Simulation summary

DFT-r2SCAN gives the phosphorus interstitial (P_i) in cubic zirconium(III) nitride (space group Fm-3m) (most stable site: P substituting for N with the N atom pushed out, P with 1 N neighbours, N atoms relaxed off their lattice sites) a ħω_min of the three P normal modes (frozen host) of 55 meV, an energy quantum of the second-highest of the three localised phosphorus vibrations with the host held fixed of 55 meV and a vibrational quantum hν of P in a rigid host (stiffest of three modes) of 68 meV.